Calculated properties

When the (101) Fe$_{5}$Al$_{4}$Si surface [#123] (5.5 Å thick) is calculated with LDA+SOC, the mean density of states in a window of roughly ±0.2 eV centred on E$_{F}$ is 0.810 states/eV per atom, the largest atomic spin magnetic moment is 2.549 μ_B and the largest orbital moment magnitude on any atom is 0.077 μ_B.